Computed values

r2SCAN+rVV10 gives LaTiSb3 (lanthanum titanium antimonide) (Pbcm, no. 57) a formation energy of -0.9 eV per atom.
r2SCAN+U predicts that NpO2Cl2 (Pnma, no. 62) has a formation energy of -2.3 eV per atom.